Calculated properties

- B5CuLuO10 (Ibam, orthorhombic): r2SCAN E_f -2.6 eV atom⁻¹
- NiHAsO4·H2O (Cmc2_1, orthorhombic): r2SCAN+U maximum atomic magnetic moment μ_max 1.72 μB, saturation magnetization 0.00 T, energy advantage of parallel spin alignment over the best alternative arrangement -8 meV per magnetic atom
- F4V (Cmce, orthorhombic): r2SCAN+U+rVV10 crystallographic density Dx 3.54 g/cc, energy relative to the most stable decomposition products -36 meV atom⁻¹ [experiment: F4V (P21/m): density = 3.15 g/cm³]
- Co4MnSnZr2 (I4_1/amd, tetragonal): PBE crystallographic density Dx 8.27 g/cc, energy relative to the most stable decomposition products 42 meV atom⁻¹, cohesive energy of the solid 5.23 eV atom⁻¹, Fermi-level density of states 0.38 per eV per atom
- CaCo2MnO6 (Cmcm, orthorhombic): r2SCAN crystallographic density Dx 4.58 g/cc, energy relative to the most stable decomposition products -26 meV atom⁻¹, cohesive energy of the solid 5.19 eV atom⁻¹
- cubic antiperovskite Ca3NSb: r2SCAN+rVV10 B0 64 GPa
- CoO6P2 (C2, monoclinic): r2SCAN+U (remark: the magnetic order is undecided) maximum atomic magnetic moment μ_max 2.55 μB, saturation magnetization 0.00 T, energy advantage of parallel spin alignment over the best alternative arrangement 0.0 meV per magnetic atom
- CaF3Na (P6_3/mmc, hexagonal): HSE06 computed energy band gap 7.1 eV
- Ag17Te2 (P-1, triclinic), treated as non-magnetic: r2SCAN+rVV10 crystallographic density Dx 9.49 g/cc, cohesive energy of the solid 3.10 eV atom⁻¹, Fermi-level density of states 0.204 per eV per atom
- BrClZr (Pnma, orthorhombic): r2SCAN+rVV10 V/N 23 Å^3/atom
- B2CS (Pna21): r2SCAN crystallographic density Dx 3.08 g/cc, cohesive energy of the solid 5.96 eV atom⁻¹
- Ba2S6Sb2Sn (P-3, trigonal): r2SCAN magnetic moment 0.0 μB per atom